[r2SCAN+rVV10] h-BN-like Al0.83Sc0.17N with 50% Ga substitution on the cation sublattice, layers constrained to be planar, stress-free, Ga24Al16Sc8N48 SQS supercell, one configuration (remark: not checked against measurements): ΔE vs. wurtzite (B4) = 285.1 meV per formula unit
[DFT-r2SCAN] rock salt Al0.75Sc0.25N with Lu on 2.08% of the cation sites, stress-free, one quasi-random Al35Sc12LuN48 cell (remark: the same calculation in r2SCAN+rVV10 missed its lab check): ΔE vs. wurtzite (B4) = 204.8 meV per formula unit
[DFT-PBEsol] rocksalt-structured AlN with substitutional Zr (18.8% of cation sites) and charge-compensating cation vacancies (6.25% of cation sites), stress-free, Al36Zr9N48 SQS supercell, one configuration (remark: the same calculation in r2SCAN+rVV10 missed its lab check): ΔE vs. wurtzite (B4) = 92.3 meV per formula unit
[DFT-PBEsol] zinc blende GaN co-doped with 12.5% Ca and 12.5% Hf on the cation sites, stress-free, Ga36Ca6Hf6N48 SQS supercell, one configuration (remark: not checked against measurements): ΔE vs. wurtzite (B4) = 32.2 meV per formula unit
[r2SCAN+rVV10] rock-salt AlN doped with 8.33 at.% Nd (cation basis), stress-free, Al44Nd4N48 SQS supercell, one configuration (remark: this method missed its lab check): ΔE vs. wurtzite (B4) = 427.9 meV per formula unit
[DFT-r2SCAN] zinc blende Al0.67Sc0.33N with Si on 12.5% of the cation sites and compensating vacancies on 4.17% of the cation sites, stress-free, one quasi-random Al24Sc16Si6N48 cell (remark: not checked against measurements): ΔE vs. wurtzite (B4) = 98.0 meV per formula unit
[r2SCAN+rVV10] layered hexagonal Al0.75Sc0.25N (layers constrained to be planar) doped with 18.8% Mg on the cation sublattice and charge-compensated by 6.25% vacancies on the N sublattice, stress-free, Al27Sc12Mg9N45 SQS supercell, one configuration (remark: not checked against measurements): ΔE vs. wurtzite (B4) = -11.5 meV per formula unit
[r2SCAN+rVV10] zb-Al0.67Sc0.33N with 18.8% of the cations replaced by Be and 6.25% of the N sites left vacant for charge compensation, stress-free, Al23Sc16Be9N45 SQS supercell, one configuration (remark: not checked against measurements): ΔE vs. wurtzite (B4) = 106.1 meV per formula unit
[DFT-r2SCAN] layered hexagonal (held flat) Al0.75Sc0.25N with La on 16.7% of the cation sites, stress-free, one quasi-random Al28Sc12La8N48 cell (remark: not checked against measurements): ΔE vs. wurtzite (B4) = 188.7 meV per formula unit
[DFT (LDA)] rock salt AlN with Zn on 12.5% of the cation sites and Zr on 12.5% of the cation sites, stress-free, one quasi-random Al36Zn6Zr6N48 cell (remark: the same calculation in r2SCAN+rVV10 missed its lab check): ΔE vs. wurtzite (B4) = 178.5 meV per formula unit
[DFT-r2SCAN] rock-salt ZnO doped with 8.33 at.% Cd (cation basis), stress-free, Zn44Cd4O48 SQS supercell, one configuration (remark: the same calculation in r2SCAN+rVV10 missed its lab check): ΔE vs. wurtzite (B4) = 196.0 meV per formula unit
[r2SCAN+rVV10] h-BN-like Al0.67Sc0.33N with 4.17% In substitution on the cation sublattice, layers constrained to be planar, stress-free, Al30Sc16In2N48 SQS supercell, one configuration (remark: not checked against measurements): ΔE vs. wurtzite (B4) = 89.9 meV per formula unit
[DFT-r2SCAN] titanium-doped zinc blende ZnO, 2.08% of cation sites, with vacancy compensation on 2.08% of cation sites, stress-free, Zn46TiO48 SQS supercell, one configuration (remark: not checked against measurements): ΔE vs. wurtzite (B4) = 20.0 meV per formula unit
[DFT-r2SCAN] zb-ZnO:Ca with Ca on 50% of cation sites, stress-free, Zn24Ca24O48 SQS supercell, one configuration (remark: not checked against measurements): ΔE vs. wurtzite (B4) = 79.1 meV per formula unit
[r2SCAN+rVV10] rock-salt AlN doped with 27.1 at.% Sc (cation basis), stress-free, Al35Sc13N48 SQS supercell, one configuration (remark: this method missed its lab check): ΔE vs. wurtzite (B4) = 143.0 meV per formula unit
[DFT-PBEsol] zinc blende GaN with Sc on 33.3% of the cation sites, stress-free, one quasi-random Ga32Sc16N48 cell (remark: not checked against measurements): ΔE vs. wurtzite (B4) = 28.0 meV per formula unit
[DFT-r2SCAN] calcium and zirconium co-doped AlN, hexagonal BN-like polymorph with planarity enforced, 16.7% and 16.7% of cation sites respectively, stress-free, Al32Ca8Zr8N48 SQS supercell, one configuration (remark: not checked against measurements): ΔE vs. wurtzite (B4) = 173.3 meV per formula unit
[DFT-r2SCAN] h-BN-like Ga0.75Sc0.25N with 2.08% Y substitution on the cation sublattice, layers constrained to be planar, stress-free, Ga35Sc12YN48 SQS supercell, one configuration (remark: not checked against measurements): ΔE vs. wurtzite (B4) = 268.4 meV per formula unit
[DFT (LDA)] zinc blende GaN co-doped with 33.3% Zn and 16.7% Ta on the cation sites, stress-free, Ga24Zn16Ta8N48 SQS supercell, one configuration (remark: not checked against measurements): ΔE vs. wurtzite (B4) = 30.8 meV per formula unit
[DFT (LDA)] zb-GaN:In with In on 41.7% of cation sites, stress-free, Ga28In20N48 SQS supercell, one configuration (remark: not checked against measurements): ΔE vs. wurtzite (B4) = 3.9 meV per formula unit
[HSE06 on r2SCAN+rVV10 geometries] zinc blende AlN with Mg on 25% of the cation sites and Hf on 25% of the cation sites, stress-free, one quasi-random Al24Mg12Hf12N48 cell (remark: not checked against measurements): ΔE vs. wurtzite (B4) = 99.6 meV per formula unit
[DFT (LDA)] zinc blende ZnO with Mg on 8.33% of the cation sites, stress-free, one quasi-random Zn44Mg4O48 cell (remark: not checked against measurements): ΔE vs. wurtzite (B4) = 15.4 meV per formula unit
[DFT (LDA)] magnesium and zirconium co-doped GaN, hexagonal BN-like polymorph with planarity enforced, 25% and 25% of cation sites respectively, stress-free, Ga24Mg12Zr12N48 SQS supercell, one configuration (remark: not checked against measurements): ΔE vs. wurtzite (B4) = 101.2 meV per formula unit
[r2SCAN+rVV10] zinc and silicon co-doped AlN, hexagonal BN-like polymorph with planarity enforced, 25% and 25% of cation sites respectively, stress-free, Al24Zn12Si12N48 SQS supercell, one configuration (remark: not checked against measurements): ΔE vs. wurtzite (B4) = 392.8 meV per formula unit